DFT results

crystal; system; theory; remark; energy change from the stoichiometric interface (relative to O2 at 0 K, uncorrected) [eV per O removed]
a shorted capacitor of polar (Pca21) Hf0.5Zr0.5O2 (001) between O-ended IrO2(100) electrodes; 8 cation planes thick, ordered alloy, rutile IrO2 strained to fit the film, abrupt single-domain model, polarization counted from cubic fluorite, with 1/2 O removed for each outermost cation at its top interface, polarized toward the top interface; spin-polarized r2SCAN+rVV10 on geometries relaxed without spin; "not checked against measurements; an electrode reconstructed; the film became distorted at an interface; the reference film became distorted at an interface; includes any change in the interface's reconstruction"; 3.11